Computed values

crystal; case; functional; remark; surface energy (mean of both faces) [J/m²]; energy relative to the bulk cubic (fluorite, Fm-3m) phase [meV per cation]; magnitude of the difference between its faces' vacuum levels [eV]
freestanding (110)-oriented cubic fluorite CeO₂ (Fm-3m) film 3 cation layers thick; bare; HSE06 on r2SCAN+rVV10 geometries; not checked against measurements; 1.27; 1102.3; 0.00